Compound, Space group, Theory, G_Hill [GPa], VRH-averaged elastic modulus E [GPa], ω_max(Γ) of the simulation cell [cm^-1], Enthalpy of mixing ΔH_mix from the P-4m2 end members B2AsP and Al2AsP [meV atom⁻¹], ν (Hill average), Empirical Vickers hardness estimate [GPa]
AlB3As2P2, "Fmm2, #42", LDA, 100.8, 240.2, 715.5, 176.2, 0.191, 15.23